Simulation summary

HoInGe2O7 in C2 was studied in HSE, where its crystal density equals 6.06 g/cm^3 and its energy relative to competing phases equals 1 meV atom⁻¹.
Ce3MgIr8 in R3m was studied in r²SCAN, where its crystal density equals 15.42 g/cm^3, its energy relative to competing phases equals 3 meV atom⁻¹, its cohesive energy equals 6.58 eV/atom and its density of states at the Fermi energy equals 1.29 per eV per atom.
GaSiSe in R-3m was studied in r²SCAN, where its crystal density equals 4.09 g/cm^3, its energy relative to competing phases equals 3 meV atom⁻¹ and its cohesive energy equals 3.80 eV/atom.
Within r²SCAN, BaAgInSn2 in I4mm is found to have a crystal density of 6.91 g/cm^3, an energy relative to competing phases of 7 meV atom⁻¹, a cohesive energy of 3.21 eV/atom and a density of states at the Fermi energy of 0.37 per eV per atom.
Within r²SCAN+rVV10, FeSb2Se4 in R-3m is found to have a crystal density of 5.95 g/cm^3, an energy relative to competing phases of 73 meV atom⁻¹ and a cohesive energy of 3.29 eV/atom.
Lu15Cu16WO48 in Cm was studied in r²SCAN+U, where its crystal density equals 8.82 g/cm^3 and its energy relative to competing phases equals 104 meV atom⁻¹.
Within r²SCAN, Nb4C2P in Cmcm is found to have a crystal density of 7.54 g/cm^3, an energy relative to competing phases of 61 meV atom⁻¹, a cohesive energy of 7.08 eV/atom and a density of states at the Fermi energy of 0.45 per eV per atom.
Gd3SnO in Pnma was studied in r²SCAN, where its crystal density equals 8.74 g/cm^3, its energy relative to competing phases equals 94 meV atom⁻¹, its cohesive energy equals 5.23 eV/atom and its density of states at the Fermi energy equals 0.47 per eV per atom.